rev-vdW-DF2 run on clean (100) facet of TiC, ordered monolayer of the thiol C6H6S (R-SH → RS* + ½ H2, R = phenyl), molecular coverage 4.29 nm⁻², 2 per periodic cell (remark: this kind of calculation missed its lab check) finished: z_max(molecules) − z_max(uncoated surface), excluding H atoms = 5.4 angstrom